Computed values

1. WMo2Ru5 (Fmm2): r²SCAN average imaginary part of the interband relative permittivity (800–2500 nm) 68